NpCl₄ (space group I4₁/amd) / hybrid DFT (HSE06) (remark: doubtful) / computed band gap: 2.4 eV
ordered NbW₀.₅Mo₀.₅ (1 1 0) (space group Fm3̄m), thickness t = 6.8 Å / DFT (LDA) / computed band gap: 0.0 eV
Ti₅ZnGa₂ (1 0 0) (space group I4/mmm), thickness t = 4.0 Å / hybrid DFT (HSE06) / computed band gap: 0.0 eV
CuAl5, (110) film, about 9 Å thick ({111} on the underlying cubic axes), with Mg for the outermost Al / HSEsol / computed band gap: 0.0 eV